wurtzite cadmium(II) selenide (P6$_3$mc, no. 186), point defect $\mathrm{K_{i}}$, K chemical potential of 0 eV relative to its elemental reference / r2SCAN+rVV10 with HSE06 band edges + a hydrogenic model with r2SCAN's band mass (remark: a lower state may be missing; not checked against measurements) / defect formation energy ΔH$_D$,q (q = 0, E$_F$ = E$_V$) -0.43 eV
Al2SbAs (P-4m2), interstitial Mn, an ordered alloy, in the growth that favours it most, with chemical potentials relative to the elements of -0.45 eV for Mn / r2SCAN+rVV10 with HSE06 band edges (remark: a lower state may be missing; the defect may not keep this charge in a larger cell; an unsure finite-size correction; not checked against measurements) / defect formation energy ΔH$_D$,q (q = +3, E$_F$ = E$_V$) 1.09 eV